First-principles data

Task: estimate the DFT (r2SCAN) result for ScPd4Sn [#12].
Answer: absorption of a small sphere in water (400 to 700 nm) 16 μm²/μm³ and absorption of a small sphere in water (700 to 1350 nm) 7.0 μm²/μm³

Task: estimate the DFT (r2SCAN) result for Ni3AuN [#65].
Answer: absorption of a small sphere in water (400 to 700 nm) 18 μm²/μm³ and absorption of a small sphere in water (700 to 1350 nm) 6.2 μm²/μm³